Calculated properties

Task: estimate the PBE result for cubic MgCuAl4O8 (F-43m, cubic).
Answer: maximum site-projected spin moment 0.610 Bohr magnetons

Task: estimate the PET-OMat-S (machine-learned potential) result for Hf3W3CN5 (P3m1).
Answer: minimum optical phonon frequency ω_min at the Γ point (imaginary modes negative) 60.24 cm^-1